When As substituting for Pd in MoSi2-type Ti2Pd [I4/mmm] (1 in 9) is calculated with PBEsol, the DOS within ~0.4 eV of E$_{F}$ is 0.827 states/eV per atom.
When triclinic ordered IrAl$_{0.5}$In$_{0.5}$O$_{4}$ [P$\bar{1}$] is calculated with revTPSS, the DOS within ~0.4 eV of E$_{F}$ is 0.476 states/eV per atom.
We ran HSE06 on rhombohedral Zr-V-Al compound Zr$_{2}$V$_{3}$Al [R$\bar{3}$m] and found that its DOS within ~0.4 eV of E$_{F}$ is 1.157 states/eV per atom, its shear modulus (VRH average) is 26.15 GPa, its Hill-averaged Young's modulus is 73.86 GPa, its C$_{11}$ is 156.2 GPa, its C$_{12}$ is 129.3 GPa and its C$_{13}$ is 124.0 GPa.
We ran r²SCAN+SOC on monoclinic Nb-W-Al compound NbW$_{6}$Al [C2/m] and found that its DOS within ~0.4 eV of E$_{F}$ is 0.519 states/eV per atom.
When neutral antisite Hf on the Ir sublattice in hexagonal Hf-Ir-Au compound Hf$_{3}$Ir$_{2}$Au$_{3}$ [P$\bar{6}$2m] (24-atom cell) is calculated with vdW-DF2 (remark: doubtful), the DOS within ~0.4 eV of E$_{F}$ is 0.612 states/eV per atom.
When a neutral Ag-on-Mg antisite (12-fold site) in BaMg6Ag4 [P-6m2] (33-atom cell) is calculated with HSE12, the DOS within ~0.4 eV of E$_{F}$ is 0.446 states/eV per atom.
When SrMo15 [Cmmm] (middle pair) is calculated with rev-vdW-DF2, the DOS within ~0.4 eV of E$_{F}$ is 0.679 states/eV per atom.
We ran r²SCAN+rVV10 on a neutral Se vacancy (site 2 of 3) in orthorhombic Se$_{3}$TaTeW [Imm2] (24-atom cell) and found that its DOS within ~0.4 eV of E$_{F}$ is 0.425 states/eV per atom.
When a neutral N vacancy (5-fold site) in Zr5N5O2 [C2/m] (36-atom cell) is calculated with r2SCAN (remark: doubtful: the average over energy may be far from the value at the Fermi level itself, and can even change the other way), the DOS within ~0.4 eV of E$_{F}$ is 0.123 states/eV per atom.
When Hf substituting for Zr in ZrIr2In [P4/mmm] (1 in 8) is calculated with HSEsol, the DOS within ~0.4 eV of E$_{F}$ is 0.267 states/eV per atom.
We ran r2SCAN on the Bi_{Pt} defect in potassium barium platinum oxide (K2BaPtO4) [I-4m2] (sublattice concentration 1/4) and found that its DOS within ~0.4 eV of E$_{F}$ is 0.796 states/eV per atom.
We ran r2SCAN on Hf2Zr5MoC4N4 [Cm] (far pair) and found that its DOS within ~0.4 eV of E$_{F}$ is 0.270 states/eV per atom.
When Lu substituting for Y (next to 2 Sb, 1 Sn and 3 Te) in Y8SnSb3Te4 [R-3m] (12.5% Lu) is calculated with optB88-vdW, the DOS within ~0.4 eV of E$_{F}$ is 0.364 states/eV per atom.
When a neutral H interstitial in tetragonal Ta-W compound Ta$_{3}$W$_{2}$ [I4/mmm] (25-atom cell) is calculated with HISS, the DOS within ~0.4 eV of E$_{F}$ is 0.673 states/eV per atom.
We ran r²SCAN+SOC on Y2Pd5Ag [I4/mmm] and found that its DOS within ~0.4 eV of E$_{F}$ is 0.169 states/eV per atom.
When YHf2Rh3 [P4/mmm] is calculated with optB88-vdW, the DOS within ~0.4 eV of E$_{F}$ is 0.718 states/eV per atom.